SrSWO6 [No. 143] | rMS-RPBEl | CBM effective mass 1.54 m0
Hf2N2Se [No. 71] | TPSS (remark: doubtful) | CBM effective mass 0.42 m0
RbTlIn2Cl4 [No. 10] | PBEsol (remark: doubtful) | CBM effective mass 0.38 m0
Mg5HgO6 [No. 12] | PBEsol | CBM effective mass 0.29 m0
SrCa2Sb2 [No. 164] | PBEsol | CBM effective mass 0.53 m0
InPS3 [Immm] | r2SCAN (remark: doubtful) | CBM effective mass 0.77 m0
BaSr2S3 [No. 71] | PBEsol | CBM effective mass 0.49 m0
BeAgVO4 [No. 82] | PBEsol | CBM effective mass 1.80 m0